ferroelectric Pca2_1 Hf₀.₅Zr₀.₅O₂(001) film sandwiched between Ti-terminated TiN(111) electrodes under short-circuit conditions, 8 cation planes thick, ordered alloy, rock-salt TiN strained to fit the film, abrupt single-domain model, polarization counted from cubic fluorite, with Nb in place of all the outermost cations and 1/2 O added for each outermost cation at its top interface, polarized away from the top interface
functional: TASK on r2SCAN+rVV10 geometries
remark: the same calculation in HSE06 missed its lab check; the film became distorted at an interface
EC − EF at the interface that the polarisation points away from: 1.92 eV
electron injection barrier at the electrode to which the polarization points: 0.49 eV
hole Schottky barrier height with polarization pointing away from the interface: 3.39 eV
hole Schottky barrier height with polarization pointing toward the interface: 4.81 eV

orthorhombic (Pca2_1) Hf₀.₅Zr₀.₅O₂(001) ferroelectric capacitor with Mo(110) electrodes at zero bias, 8 cation planes thick, ordered alloy, bcc Mo strained to fit the film, single domain, polarization counted from cubic fluorite, with Si in place of all the outermost cations at its top interface, polarized away from the top interface
functional: LDA on r2SCAN+rVV10 geometries
remark: the same calculation in HSE06 missed its lab check
EC − EF at the interface that the polarisation points away from: 1.40 eV

orthorhombic (Pca2_1) HfO₂(001) ferroelectric capacitor with Mo(110) electrodes at zero bias, 8 cation planes thick, bcc Mo strained to fit the film, abrupt single-domain model, polarization counted from cubic fluorite, with 1/2 O added for each outermost cation at its top interface, polarized toward the top interface
functional: TASK on r2SCAN+rVV10 geometries
remark: the same calculation in HSE06 missed its lab check
EC − EF at the interface that the polarisation points away from: 2.29 eV
electron injection barrier at the electrode to which the polarization points: 2.08 eV
hole Schottky barrier height with polarization pointing away from the interface: 3.53 eV
hole Schottky barrier height with polarization pointing toward the interface: 3.74 eV

metal-ferroelectric-metal stack of (001)-oriented Pca2_1 ZrO₂ and Co-terminated CoSi₂(001) at zero bias, 8 cation planes thick, fluorite-type CoSi2 strained to fit the film, abrupt single-domain model, polarization counted from cubic fluorite
functional: r2SCAN+rVV10
remark: the same calculation in HSE06 missed its lab check
EC − EF at the interface that the polarisation points away from: 1.30 eV
electron injection barrier at the electrode to which the polarization points: 2.82 eV
hole Schottky barrier height with polarization pointing toward the interface: 1.61 eV

capacitor at V = 0 (film: wurtzite Al₀.₆₇Sc₀.₃₃N (0001), both electrodes: TiN (111) with Ti termination), 8 cation planes thick, ordered alloy with zigzag chains of the rarer cation, rock-salt TiN strained to fit the film, abrupt single-domain model, with 1/3 H added for each outermost cation at its top interface, polarized toward the top interface
functional: TASK on r2SCAN+rVV10 geometries
remark: the same calculation in HSE06 missed its lab check; the electrode is strained by up to 5.6%
EC − EF at the interface that the polarisation points away from: 0.95 eV
electron injection barrier at the electrode to which the polarization points: 1.77 eV
hole Schottky barrier height with polarization pointing away from the interface: 3.06 eV
hole Schottky barrier height with polarization pointing toward the interface: 2.25 eV

Pt(111)/wz-AlN(0001)/Pt(111) heterostructure under short-circuit conditions, 8 cation planes thick, fcc Pt strained to fit the film, abrupt single-domain model, with 1/3 H added for each outermost cation at its top interface, polarized toward the top interface
functional: RPBE on r2SCAN+rVV10 geometries
remark: the same calculation in HSE06 missed its lab check; an electrode reconstructed
EC − EF at the interface that the polarisation points away from: 3.05 eV
electron injection barrier at the electrode to which the polarization points: 2.93 eV
hole Schottky barrier height with polarization pointing away from the interface: 1.28 eV
hole Schottky barrier height with polarization pointing toward the interface: 1.39 eV

Pca2_1 Hf₀.₅Zr₀.₅O₂(111) ferroelectric capacitor with Rh(111) electrodes under short-circuit boundary conditions, 6 cation planes thick, ordered alloy, fcc Rh strained to fit the film, abrupt single-domain model, polarization counted from cubic fluorite, with 1/2 H added for each outermost cation at its top interface, polarized away from the top interface
functional: PBEsol on r2SCAN+rVV10 geometries
remark: the same calculation in HSE06 missed its lab check
EC − EF at the interface that the polarisation points away from: 1.88 eV
electron injection barrier at the electrode to which the polarization points: 1.91 eV
hole Schottky barrier height with polarization pointing away from the interface: 2.13 eV
hole Schottky barrier height with polarization pointing toward the interface: 2.11 eV

Nb(111)/wz-Al₀.₆₇Sc₀.₃₃N(0001)/Nb(111) heterostructure under short-circuit conditions, 8 cation planes thick, ordered alloy with zigzag chains of the rarer cation, bcc Nb strained to fit the film, abrupt single-domain model
functional: r2SCAN+rVV10
remark: the same calculation in HSE06 missed its lab check; the electrode is strained by up to 5.3%
EC − EF at the interface that the polarisation points away from: 1.09 eV
electron injection barrier at the electrode to which the polarization points: 0.88 eV
hole Schottky barrier height with polarization pointing away from the interface: 2.19 eV
hole Schottky barrier height with polarization pointing toward the interface: 2.40 eV

a shorted capacitor of tetragonal (P4mm) KNbO3 (001) between VN(001) electrodes, 16 cation planes thick, ending in NbO2 below and KO above, rock-salt VN strained to fit the film, started as one domain, polarized away from the top interface
functional: r2SCAN+rVV10
remark: the same calculation in HSE06 missed its lab check; sensitive to the k-mesh; carriers spilled into the film in r2SCAN+rVV10, so barriers and fields reflect a pinned band edge, not the interface
EC − EF at the interface that the polarisation points away from: -0.49 eV
electron injection barrier at the electrode to which the polarization points: -0.27 eV
hole Schottky barrier height with polarization pointing away from the interface: 2.47 eV
hole Schottky barrier height with polarization pointing toward the interface: 2.26 eV

ferroelectric Pca2_1 ZrO₂(001) film sandwiched between Ti-terminated TiN(111) electrodes under short-circuit conditions, 8 cation planes thick, rock-salt TiN strained to fit the film, abrupt single-domain model, polarization counted from cubic fluorite
functional: RPBE on r2SCAN+rVV10 geometries
remark: the same calculation in HSE06 missed its lab check; a band edge is near the Fermi level in r2SCAN+rVV10, so carriers may spill into the film; electrons in the film probably pin an interface's barrier
electron injection barrier at the electrode to which the polarization points: 0.23 eV

W(110)/wz-Al₀.₆₇Sc₀.₃₃N(0001)/W(110) heterostructure under short-circuit conditions, 8 cation planes thick, ordered alloy with zigzag chains of the rarer cation, bcc W strained to fit the film, abrupt single-domain model, with 1 N added for each outermost cation at its top interface, polarized toward the top interface
functional: r2SCAN+rVV10
remark: the same calculation in HSE06 missed its lab check
EC − EF at the interface that the polarisation points away from: 1.02 eV
electron injection barrier at the electrode to which the polarization points: 1.93 eV
hole Schottky barrier height with polarization pointing away from the interface: 2.37 eV
hole Schottky barrier height with polarization pointing toward the interface: 1.46 eV

wurtzite ZnO(0001) slab between two NiAl(110) contacts held at equal potential, 8 cation planes thick, CsCl-type NiAl strained to fit the film, abrupt single-domain model
functional: r2SCAN+rVV10
remark: the same calculation in HSE06 missed its lab check; carriers spilled into the film in r2SCAN+rVV10, so barriers and fields reflect a pinned band edge, not the interface
EC − EF at the interface that the polarisation points away from: -1.05 eV
electron injection barrier at the electrode to which the polarization points: 0.05 eV
hole Schottky barrier height with polarization pointing away from the interface: 2.24 eV
hole Schottky barrier height with polarization pointing toward the interface: 1.13 eV

a shorted capacitor of tetragonal (P4mm) PbTiO3 (001) between Cu(001) electrodes, 16 cation planes thick, ending in TiO2 below and PbO above, fcc Cu strained to fit the film, abrupt single-domain model, polarized toward the top interface
functional: HSE06 band edges on the r2SCAN+rVV10 line-up
remark: this method missed its lab check; the electrode is strained by up to 8.7%; a band edge is near the Fermi level in r2SCAN+rVV10, so carriers may spill into the film
EC − EF at the interface that the polarisation points away from: 1.47 eV
electron injection barrier at the electrode to which the polarization points: 0.72 eV
hole Schottky barrier height with polarization pointing away from the interface: 1.45 eV
hole Schottky barrier height with polarization pointing toward the interface: 2.20 eV

a shorted capacitor of tetragonal (P4mm) PbTiO3 (001) between NbO2-ended SrNbO3(001) electrodes, 17 cation planes thick, ending in PbO, cubic perovskite SrNbO3 strained to fit the film, started as one domain, polarity named as it started
functional: LDA on r2SCAN+rVV10 geometries
remark: the same calculation in HSE06 missed its lab check; the film split into two opposed domains, so its polarization and field are only means; the relaxation didn't fully converge; sensitive to the k-mesh; sensitive to spin; carriers spilled into the film in r2SCAN+rVV10, so barriers and fields reflect a pinned band edge, not the interface; rough, as the potential in the film isn't linear
EC − EF at the interface that the polarisation points away from: -0.56 eV
electron injection barrier at the electrode to which the polarization points: -0.68 eV
hole Schottky barrier height with polarization pointing away from the interface: 2.02 eV
hole Schottky barrier height with polarization pointing toward the interface: 2.15 eV

a shorted capacitor of monoclinic (P21/c) Hf0.5Zr0.5O2 (001) between Ta-ended TaN(111) electrodes, 8 cation planes thick, ordered alloy, clamped to the polar phase's lattice, twofold axis a along the polar phase's long axis, rock-salt TaN strained to fit the film, abrupt single-domain model
functional: r2SCAN+rVV10
remark: the same calculation in HSE06 missed its lab check
n-type Schottky barrier height ΦBn (mean of the two interfaces): 0.44 eV
hole barrier height averaged over both interfaces: 3.91 eV

short-circuited Pt(110)/ZrO₂(001)/Pt(110) capacitor with a monoclinic (P21/c) film, 8 cation planes thick, clamped to the polar phase's lattice, twofold axis a along the polar phase's long axis, fcc Pt strained to fit the film, abrupt single-domain model
functional: RPBE on r2SCAN+rVV10 geometries
remark: the same calculation in HSE06 missed its lab check; the electrode is strained by up to 5.3%; an electrode reconstructed
n-type Schottky barrier height ΦBn (mean of the two interfaces): 1.54 eV
hole barrier height averaged over both interfaces: 2.22 eV

a shorted capacitor of polar (Pca21) ZrO2 (001) between Zr-ended ZrN(111) electrodes, 8 cation planes thick, rock-salt ZrN strained to fit the film, abrupt single-domain model, polarization counted from cubic fluorite
functional: PBEsol with a finer k-mesh on r2SCAN+rVV10 geometries
remark: the same calculation in HSE06 missed its lab check; the electrode is strained by up to 6.2%; a band edge is near the Fermi level in r2SCAN+rVV10, so carriers may spill into the film; electrons in the film probably pin an interface's barrier
EC − EF at the interface that the polarisation points away from: 0.65 eV
electron injection barrier at the electrode to which the polarization points: 0.15 eV

shorted capacitor of tetragonal (P42/nmc) ZrO2 (100) between O-ended IrO2(100) electrodes, 8 cation planes thick, clamped to the polar phase's lattice, pseudocubic indices, fourfold axis in the plane along the polar phase's long axis, rutile IrO2 strained to fit the film, single domain
functional: PBEsol with a finer k-mesh on r2SCAN+rVV10 geometries
remark: the same calculation in HSE06 missed its lab check
n-type Schottky barrier height ΦBn (mean of the two interfaces): 2.01 eV
hole barrier height averaged over both interfaces: 1.93 eV

Pca2_1 Hf₀.₅Zr₀.₅O₂(111) ferroelectric capacitor with Pt(111) electrodes under short-circuit boundary conditions, 8 cation planes thick, ordered alloy, fcc Pt strained to fit the film, abrupt single-domain model, polarization counted from cubic fluorite
functional: LDA on r2SCAN+rVV10 geometries
remark: the same calculation in HSE06 missed its lab check; an electrode reconstructed
EC − EF at the interface that the polarisation points away from: 2.06 eV
electron injection barrier at the electrode to which the polarization points: 2.04 eV
hole Schottky barrier height with polarization pointing away from the interface: 1.91 eV
hole Schottky barrier height with polarization pointing toward the interface: 1.93 eV

orthorhombic (Pca2_1) Hf₀.₅Zr₀.₅O₂(001) ferroelectric capacitor with W(110) electrodes at zero bias, 8 cation planes thick, ordered alloy, bcc W strained to fit the film, single domain, polarization counted from cubic fluorite, with Sn in place of all the outermost cations at its top interface, polarized toward the top interface
functional: PBEsol with a finer k-mesh on r2SCAN+rVV10 geometries
remark: the same calculation in HSE06 missed its lab check; an interface reacted
EC − EF at the interface that the polarisation points away from: 1.54 eV
electron injection barrier at the electrode to which the polarization points: 2.18 eV
hole Schottky barrier height with polarization pointing away from the interface: 2.57 eV
hole Schottky barrier height with polarization pointing toward the interface: 1.94 eV

W(110)/wz-Ga₀.₆₇Sc₀.₃₃N(0001)/W(110) heterostructure under short-circuit conditions, 8 cation planes thick, ordered alloy with zigzag chains of the rarer cation, bcc W strained to fit the film, single domain
functional: HSE06 band edges on the r2SCAN+rVV10 line-up
remark: this method missed its lab check; an interface reacted
EC − EF at the interface that the polarisation points away from: 1.45 eV
electron injection barrier at the electrode to which the polarization points: 2.13 eV
hole Schottky barrier height with polarization pointing away from the interface: 2.86 eV
hole Schottky barrier height with polarization pointing toward the interface: 2.18 eV

shorted capacitor of wurtzite Al0.67Sc0.33N (0001) on Mo(110) and under Ti-ended TiN(111), 8 cation planes thick, ordered alloy with zigzag chains of the rarer cation, bcc Mo and rock-salt TiN strained to fit the film, abrupt single-domain model, polarized toward the top interface
functional: r2SCAN+rVV10
remark: the same calculation in HSE06 missed its lab check; the top electrode is strained by up to 5.6%
EC − EF at the interface that the polarisation points away from: 1.11 eV
electron injection barrier at the electrode to which the polarization points: 1.79 eV
hole Schottky barrier height with polarization pointing away from the interface: 2.29 eV
hole Schottky barrier height with polarization pointing toward the interface: 1.61 eV

shorted ferroelectric capacitor of (001)-oriented Hf₀.₅Zr₀.₅O₂ (space group Pca2_1) with NiO₂-terminated LaNiO₃(001) electrodes, 8 cation planes thick, ordered alloy, cubic perovskite LaNiO3 strained to fit the film, abrupt single-domain model, polarization counted from cubic fluorite
functional: PBEsol in Quantum ESPRESSO on r2SCAN+rVV10 geometries
remark: the same calculation in HSE06 missed its lab check; the electrode is strained by up to 6.2%; an electrode reconstructed; a band edge is near the Fermi level in r2SCAN+rVV10, so carriers may spill into the film
EC − EF at the interface that the polarisation points away from: 3.91 eV
electron injection barrier at the electrode to which the polarization points: 3.89 eV
hole Schottky barrier height with polarization pointing away from the interface: 0.15 eV
hole Schottky barrier height with polarization pointing toward the interface: 0.16 eV

shorted Zn₀.₆₇Mg₀.₃₃O thin-film capacitor (wurtzite structure, (0001) orientation) with MoN(0001) electrodes terminated by nitrogen, 8 cation planes thick, ordered alloy with zigzag chains of the rarer cation, NiAs-type MoN strained to fit the film, abrupt single-domain model
functional: PBEsol with a finer k-mesh on r2SCAN+rVV10 geometries
remark: the same calculation in HSE06 missed its lab check; an electrode reconstructed; carriers spilled into the film in r2SCAN+rVV10, so barriers and fields reflect a pinned band edge, not the interface
EC − EF at the interface that the polarisation points away from: 1.73 eV
electron injection barrier at the electrode to which the polarization points: 1.18 eV
hole Schottky barrier height with polarization pointing away from the interface: -0.09 eV
hole Schottky barrier height with polarization pointing toward the interface: 0.46 eV

Cu(111)/wz-Zn₀.₆₇Mg₀.₃₃O(0001)/Cu(111) heterostructure under short-circuit conditions, 8 cation planes thick, ordered alloy with zigzag chains of the rarer cation, fcc Cu strained to fit the film, abrupt single-domain model
functional: PBEsol with a finer k-mesh on r2SCAN+rVV10 geometries
remark: the same calculation in HSE06 missed its lab check; a band edge is near the Fermi level in r2SCAN+rVV10, so carriers may spill into the film
EC − EF at the interface that the polarisation points away from: 0.00 eV
electron injection barrier at the electrode to which the polarization points: 0.22 eV
hole Schottky barrier height with polarization pointing away from the interface: 1.62 eV
hole Schottky barrier height with polarization pointing toward the interface: 1.39 eV

metal-ferroelectric-metal stack of (001)-oriented P4mm BaTiO₃ and Pt(001) electrodes at zero bias, 17 cation planes thick, ending in TiO2, fcc Pt strained to fit the film, abrupt single-domain model, with Al in place of all the outermost cations at its top interface, polarized toward the top interface
functional: LDA on r2SCAN+rVV10 geometries
remark: the same calculation in HSE06 missed its lab check; carriers spilled into the film in r2SCAN+rVV10, so barriers and fields reflect a pinned band edge, not the interface
EC − EF at the interface that the polarisation points away from: 0.22 eV
electron injection barrier at the electrode to which the polarization points: -0.25 eV
hole Schottky barrier height with polarization pointing away from the interface: 1.54 eV
hole Schottky barrier height with polarization pointing toward the interface: 2.02 eV

Pca2_1 Hf₀.₅Zr₀.₅O₂(111) ferroelectric capacitor with Ir(111) electrodes under short-circuit boundary conditions, 6 cation planes thick, ordered alloy, fcc Ir strained to fit the film, abrupt single-domain model, polarization counted from cubic fluorite, with 1/2 O added and 1/2 H added for each outermost cation at its top interface, polarized away from the top interface
functional: LDA on r2SCAN+rVV10 geometries
remark: the same calculation in HSE06 missed its lab check
EC − EF at the interface that the polarisation points away from: 2.18 eV
electron injection barrier at the electrode to which the polarization points: 1.95 eV
hole Schottky barrier height with polarization pointing away from the interface: 1.80 eV
hole Schottky barrier height with polarization pointing toward the interface: 2.02 eV

shorted Al₀.₈₆Sc₀.₁₄N thin-film capacitor (wurtzite structure, (0001) orientation) with MoN(0001) electrodes terminated by nitrogen, 8 cation planes thick, ordered alloy with zigzag chains of the rarer cation, NiAs-type MoN strained to fit the film, abrupt single-domain model
functional: spin-polarized r2SCAN+rVV10 on geometries relaxed without spin
remark: the same calculation in HSE06 missed its lab check; an electrode reconstructed; sensitive to spin
EC − EF at the interface that the polarisation points away from: 2.54 eV
electron injection barrier at the electrode to which the polarization points: 3.46 eV
hole Schottky barrier height with polarization pointing away from the interface: 1.38 eV
hole Schottky barrier height with polarization pointing toward the interface: 0.46 eV

ferroelectric Pca2_1 Hf₀.₅Zr₀.₅O₂(001) film sandwiched between O-terminated RuO₂(100) electrodes under short-circuit conditions, 8 cation planes thick, ordered alloy, rutile RuO2 strained to fit the film, abrupt single-domain model, polarization counted from cubic fluorite, with 1/2 O removed and 1/2 N added for each outermost cation at its top interface, polarized toward the top interface
functional: spin-polarized r2SCAN+rVV10 on geometries relaxed without spin
remark: the same calculation in HSE06 missed its lab check; an electrode reconstructed; the film became distorted at an interface
EC − EF at the interface that the polarisation points away from: 3.79 eV
electron injection barrier at the electrode to which the polarization points: 1.90 eV
hole Schottky barrier height with polarization pointing away from the interface: 0.82 eV
hole Schottky barrier height with polarization pointing toward the interface: 2.71 eV

orthorhombic (Pca2_1) Hf₀.₅Zr₀.₅O₂(111) ferroelectric capacitor with Ru(0001) electrodes at zero bias, 6 cation planes thick, ordered alloy, hcp Ru strained to fit the film, abrupt single-domain model, polarization counted from cubic fluorite, with Mo in place of all the outermost cations and 1 O added for each outermost cation at its top interface, polarized away from the top interface
functional: r2SCAN+rVV10
remark: the same calculation in HSE06 missed its lab check
EC − EF at the interface that the polarisation points away from: 2.50 eV
electron injection barrier at the electrode to which the polarization points: 2.11 eV
hole Schottky barrier height with polarization pointing away from the interface: 2.10 eV
hole Schottky barrier height with polarization pointing toward the interface: 2.49 eV

shorted capacitor of tetragonal (P4mm) BaTiO₃ (001) on SrO-ended SrRuO₃(001) and under Ag(001), 17 cation planes thick, ending in TiO2, cubic perovskite SrRuO3 and fcc Ag strained to fit the film, abrupt single-domain model, polarized away from the top interface
functional: r2SCAN+rVV10
remark: the same calculation in HSE06 missed its lab check; sensitive to spin; carriers spilled into the film in r2SCAN+rVV10, so barriers and fields reflect a pinned band edge, not the interface
EC − EF at the interface that the polarisation points away from: -0.05 eV
electron injection barrier at the electrode to which the polarization points: 0.13 eV
hole Schottky barrier height with polarization pointing away from the interface: 2.27 eV
hole Schottky barrier height with polarization pointing toward the interface: 2.10 eV

a shorted capacitor of polar (Pca21) ZrO2 (111) between Re(0001) electrodes, 6 cation planes thick, hcp Re strained to fit the film, abrupt single-domain model, polarization counted from cubic fluorite
functional: PBEsol on r2SCAN+rVV10 geometries
remark: the same calculation in HSE06 missed its lab check
EC − EF at the interface that the polarisation points away from: 1.17 eV
electron injection barrier at the electrode to which the polarization points: 0.99 eV
hole Schottky barrier height with polarization pointing away from the interface: 2.65 eV
hole Schottky barrier height with polarization pointing toward the interface: 2.83 eV